Computed values

According to transition-state theory on optB88-vdW//r2SCAN+rVV10 (no better than guessing on published processes), the initial uptake of HfCl4 after the inhibitor butylamine (100 Pa; a full layer wherever it stays) on bare Ru(0001) vs. a-HfO₂ (6.7 OH/nm²) (precursor partial pressure 10 Pa) (remark: r2SCAN+rVV10 missed its lab check on sticking probabilities; first steps on ideal surfaces, not a film's selectivity; one patch of a glass that a learned potential made; this approach missed its lab check on selectivity; uptake on Ru(0001) may be too high) has a log10 of the uptake rate on Ru(0001) over that on HfO2 (150 °C) of 0.0.